4H-carborundum (P6<sub>3</sub>mc, No. 186), pair made of Sc replacing Si and vanadium replacing Si, 4H polytype, charge 0, on the Si site with 4 C at 1.88 to 1.89 Å and the Si site with 4 C at 1.89 to 1.90 Å, atom: V with 4 C at 1.83 to 1.96 Å, part of the defect
functional: PBEsol ΔSCF on r2SCAN geometries
remark: such values missed their lab check, which had only other elements; less sure, as charge may have moved towards the hole
V 2p CLS vs. substitutional vanadium (V) on the Si site in charge state +1: -0.68 eV